Simulation summary

MgZnAl (Cmcm) | PBEsol | energy of formation -0.02 eV per atom
tetragonal Y3ZnAlIn (I4/mmm) | LDA (remark: doubtful: it includes the strain energy of another functional's geometry) | energy of formation -0.45 eV per atom
orthorhombic Na3VS2Se2 (Cmm2) | HSE06 (remark: doubtful: it includes the strain energy of another functional's geometry) | energy of formation -1.07 eV per atom
Ta3VSn4 (Amm2) | r2SCAN+SOC (remark: doubtful: it includes the strain energy of another functional's geometry) | energy of formation 0.06 eV per atom
orthorhombic Sr2PtGe (Amm2) | rev-vdW-DF2 | energy of formation -0.71 eV per atom
tetragonal YRh2PtB (P4/mmm) | r²SCAN | energy of formation -0.91 eV per atom
monoclinic Mg2HfO4 (C2/m) | TM | energy of formation -3.07 eV per atom
hexagonal CuSiNS (P6_3mc) | HSE06 (remark: doubtful: it includes the strain energy of another functional's geometry) | energy of formation 0.56 eV per atom
tetragonal CoGa2 (P4/mmm) | PBEsol | energy of formation -0.32 eV per atom
orthorhombic CaMg2Te3 (Cmcm) | PET-OMAD-S (machine-learned potential) | energy of formation -1.01 eV per atom
tetragonal Co2NiZnN (P4/mmm) | SCAN (remark: doubtful: it includes the strain energy of another functional's geometry) | energy of formation -0.12 eV per atom
Nb2CuC MAX phase | SevenNet-l3i5 (machine-learned potential) | energy of formation -0.25 eV per atom
HfNbMoN3 (P312) | LDA (remark: doubtful: it includes the strain energy of another functional's geometry) | energy of formation -1.62 eV per atom
In3AlSb3As (Cm) | MACE-MPA-0 (machine-learned potential) | energy of formation -0.16 eV per atom
cubic Mg6ZnAl (Pm-3) | LDA | energy of formation 0.01 eV per atom
orthorhombic Ti6CdCu2 (Fmmm) | MACE-MPA-0 (machine-learned potential) | energy of formation -0.06 eV per atom
SrGe2BrCl5 (Cm) | r²SCAN (remark: doubtful: it includes the strain energy of another functional's geometry) | energy of formation -1.43 eV per atom
HgBr2 (P3m1) | r²SCAN (remark: doubtful: it includes the strain energy of another functional's geometry) | energy of formation -0.64 eV per atom [lab value: HgBr2 (orthorhombic, Cmc21): formation enthalpy -170.7 kJ/mol, or -0.5897 eV/atom (298.15 K)]
Ti2VAu (Ama2) | PBEsol | energy of formation -0.32 eV per atom
tetragonal Cr3WSb8 (P422) | MACE-MPA-0 (machine-learned potential) | energy of formation 0.19 eV per atom
YRuIn5 (P4/mmm) | PET-MAD-S 1.6 (machine-learned potential) | energy of formation -0.42 eV per atom
rhombohedral Ga7As3Sb4 (R3m) | PBEsol | energy of formation -0.17 eV per atom
rhombohedral cesium hexafluoroniobate (R-3m) | r²SCAN | energy of formation -3.40 eV per atom
rhombohedral In2B3Sb5 (R3m) | HSE06 | energy of formation 0.37 eV per atom